With r2SCAN on r2SCAN+rVV10 geometries, we obtain for a Pca2_1 Hf0.5Zr0.5O2 (101) slab in vacuum (8 cation layers) (polar axis c, Hf and Zr in alternate planes, with 2 × (F⁻ added on the positive face and O replaced by F on the negative face) per 37 Å² cell) (remark: not checked against measurements; includes the effect of the field from its faces' net charge; the bare film is only metastable; it may have no barrier to the lower form; only metastable) an energy change from the bare film (per pair of charges put on the faces, taking up HF and giving off H2O, negative if favorable) of -2.834 eV.